DFT results

antimony trisulfide (space group Pnma, orthorhombic), two-dimensional crystal, 1-layer-thick film | MACE-MPA-0 (machine-learned potential) (remark: doubtful: it includes the strain energy of another functional's geometry) | ΔE_f: -0.23 eV atom⁻¹
Li4Cl3Br (space group R-3m, rhombohedral) | r2SCAN+D3(BJ) (remark: doubtful: it includes the strain energy of another functional's geometry) | ΔE_f: -2.06 eV atom⁻¹